DFT results

Task: estimate the PET-OMat-S (machine-learned potential) result for LaAuInGa₂ [Imm2, orthorhombic].
Answer: Voigt–Reuss–Hill shear modulus 29.30 GPa, isotropic Young's modulus in the Voigt–Reuss–Hill (VRH) scheme 77.27 GPa, νH 0.318, longitudinal wave speed cL in a polycrystal 3.569 km/s, polycrystalline shear wave velocity 1.842 km/s and Debye temperature from elastic constants 216.9 K

Task: estimate the DFT (r2SCAN) result for V4Co4Ni [I4/mmm].
Answer: density of electronic states g(E) within roughly 0.4 eV on either side of the Fermi level 1.123 states/eV per atom and alloy formation enthalpy from the I4/mmm parent compounds V₄Co₅ and V₄Ni₅ 7.372 meV/atom

Task: estimate the rev-vdW-DF2 result for Pb₆Se₂SBr₆ [C2/m, monoclinic] (remark: doubtful: it relaxed to a cell whose proportions differ from the given one's by over 8%).
Answer: alloy formation enthalpy from the R-3m parent compounds Pb₂SeBr₂ and Pb₂SBr₂ 1.483 meV/atom

Q: What does DFT (r2SCAN) give for a silicon dopant on an arsenic site (SiAs) in chalcopyrite zinc germanium arsenide (1 in 16)?
A: The cell parameter a is 5.653 Å, the c-axis length is 11.24 Å, the mean dopant–neighbour distance over the 4 closest atoms is 2.388 Å and the relative change in mean atomic volume is -0.366 %.

Task: estimate the r2SCAN+SOC result for the (101) surface of Ti2MoGe2 [P4/mbm] (12.3 Å film) (remark: doubtful: it includes the strain energy of another functional's geometry).
Answer: γ_surf 2.20 J/m2

Q: What does DFT (r2SCAN) give for neutral indium on the scandium site (InSc) (site 2 of 3) in YSc₆InN₈ [P4/mmm, tetragonal] (32-atom cell)?
A: The avg. 1NN radial relaxation around the defect (+ outward, − inward) is 0.046 Å and the largest host-atom relaxation distance is 0.056 Å.

Q: What does DFT (PBEsol) give for Ni₃Ag₅ [Cmmm, orthorhombic]?
A: The net magnetic moment μ is 0.08 μB per atom.

Q: What does DFT (PBEsol) give for MnAuAg [I4mm, tetragonal]?
A: The average volume per atom is 16.0 Å³ per atom.

Q: What does AM05 give for an indium dopant on a tin site (InSn) (site 1 of 2) in Sn₂Si₅CGe₆ [P1, triclinic] (1 in 6)?
A: The computed widest gap in the density of states around EF is 0.393 eV and the computed HOMO-LUMO gap is 0.000 eV.

Q: What does DFT (r2SCAN) give for a selenium dopant on a bromine site (SeBr) in ordered CsCl₀.₇₅Br₀.₂₅ [Pm-3m, cubic] (1 in 4)?
A: The cell parameter a is 7.097 Å, the mean dopant–neighbour distance over the 6 closest atoms is 3.566 Å and the relative change in mean atomic volume is 0.193 %.

Q: What does hybrid DFT (HSE06) give for Ag₂CdGeSe₃Te [Amm2, orthorhombic] (remark: doubtful: it includes the strain energy of another functional's geometry)?
A: The formation energy from the elements is -0.31 eV per atom.

Q: What does DFT (LDA) give for a (10-10) slab of Mg₃Pd₂Ag₃ [P-62m, hexagonal] (18.8 Å film)?
A: The computed VBM–CBM gap is 0.00 eV.